Computed values

| formula | space group | system | method | remark | Fermi contact hyperfine coupling a_iso of ¹⁷O [MHz] | ¹⁷O anisotropic HFCC A_aniso (A∥ = A_iso + 2A_aniso) [MHz] | oxygen-17 quadrupole coupling constant (QCC) [MHz] | N↑ − N↓ in the atom's Voronoi cell [electrons] |
|---|---|---|---|---|---|---|---|---|
| orthorhombic hafnium oxide (HfO2) | #29 | Al(Hf) defect, charge 0, spin 1/2, about C1 symmetry, nucleus: O with 1 Al at 1.98 Å and 2 Hf at 2.04 to 2.15 Å, 2.45 Å from the atom with the most spin | PBEsol on HSE06 geometries | a lower, rearranged state exists; the electron may be partly the host's own | -15.4 | -27.1 | -1.88 | 0.173 |
| alpha-quartz SiO2 | P3221 | Sn on Si's site next to interstitial O, charge +2, spin 1, about C1 symmetry, nucleus: O with 1 O at 1.22 Å and 1 Si at 1.92 Å, 1.22 Å from the atom with the most spin | DD-PBE0 on HSE06 geometries | - | -54.3 | 34.0 | -10.4 | 0.700 |